Simulation summary

Q: What does rVV10 give for IrAgCuBr₆ in R3, rhombohedral (-1.2% biaxial strain in the (0001) plane)?
A: The cell volume per atom is 25 Å³ per atom.

Task: estimate the r2SCAN result for Al₃Ga₃P₄N₂ in P3m1, trigonal (-3.6% biaxial strain in the (11-20) plane).
Answer: cell volume per atom 16 Å³ per atom

Task: estimate the vdW-DF2 result for Ti3VCN in Amm2 (remark: doubtful: it includes the strain energy of another functional's geometry).
Answer: E_form -0.9 eV atom⁻¹

Task: estimate the PBEsol result for Pt₆MoNb in P4/mmm, tetragonal (-0.5% biaxial strain in the (001) plane).
Answer: net magnetic moment μ 0.3 μ_B/atom